trigonal Ta2C (P-3m1, trigonal), gold impurity atoms dissolved, chemical potentials bounded by the elemental phases or spontaneous vacancy formation, competing compounds not considered; PBEsol on r2SCAN geometries (remark: the same calculation in r2SCAN missed its lab check); equilibrium activation energy Q for diffusion via Ta vacancies in the Ta-rich limit, measured from its lowest-energy site: 7.53 eV; Q (V_Ta mechanism, equilibrium, C-rich, from the most stable site): 6.53 eV
cubic TaC (Fm-3m, cubic), iridium impurity atoms dissolved, chemical potentials bounded by the elemental phases or spontaneous vacancy formation, competing compounds not considered; optB86b-vdW on r2SCAN geometries (remark: the same calculation in r2SCAN missed its lab check); equilibrium activation energy Q for diffusion via Ta vacancies in the Ta-rich limit, measured from its lowest-energy site: 7.45 eV; Q (V_C mechanism, equilibrium, Ta-rich, from the most stable site): 3.65 eV; Q (V_Ta mechanism, equilibrium, C-rich, from the most stable site): 6.85 eV; equilibrium activation energy Q for diffusion via C vacancies in the C-rich limit, measured from its lowest-energy site: 5.44 eV
hexagonal TaN (P-6m2, hexagonal), osmium impurity atoms dissolved, chemical potentials bounded by the elemental phases or spontaneous vacancy formation, competing compounds not considered; PBEsol on r2SCAN geometries (remark: the same calculation in r2SCAN missed its lab check); equilibrium activation energy Q for diffusion via Ta vacancies in the Ta-rich limit, measured from its lowest-energy site: 6.34 eV; Q (V_Ta mechanism, equilibrium, N-rich, from the most stable site): 3.68 eV
Ta2N (P-31m), dissolved Hf, rich limits set by the pure elements or spontaneous vacancies, ignoring other compounds; PBEsol on r2SCAN geometries (remark: the same calculation in r2SCAN missed its lab check); equilibrium activation energy Q for diffusion via Ta vacancies in the Ta-rich limit, measured from its lowest-energy site: 6.44 eV; Q (V_Ta mechanism, equilibrium, N-rich, from the most stable site): 4.85 eV